[r²SCAN+rVV10] H-terminated Si0.5Ge0.5(100)-(2×1) with one H per dimer atom, etch step (*Si)2SiH2 + H(g) → (*Si)SiH3 + *Si• (H• breaking the Si-Si back bond; once the site has reacted with 1 H2), at a site with one Si that starts bonded to H at 1.49, H at 1.49, Si at 2.35 and Si at 2.35 Å, whose 2.35 Å bond breaks, 1.22 nm² cell (remark: one random arrangement of the alloy): product Si-H bond length (new bond) = 1.49 Å
[r²SCAN+rVV10] Si(111) covered by 1 ML Cl (one per top Si atom), etch step H(g) → H (on its neighbour Si), with none of the surface's bonds parted (the first reaction of H• near the Si-Si back bond of (*Si)3SiCl), surface area of 1.15 nm² per cell: Si-H distance of the newly formed bond in the product = 1.58 Å
[r²SCAN+rVV10] amorphous SiO2 with 4.1 F per nm², etch step (*O)2SiF2 + H(g) → (*O)SiHF2 + *O• (H• breaking the Si-O back bond, from the Si side), at a site with one Si that starts bonded to F at 1.56, F at 1.58, O at 1.60 and O at 1.61 Å, whose 1.60 Å bond breaks, 1.45 nm² cell (remark: one patch of a glass that a learned potential made; one site of one small amorphous model; the surface is metastable, as it has a lower form): product Si-H bond length (new bond) = 1.46 Å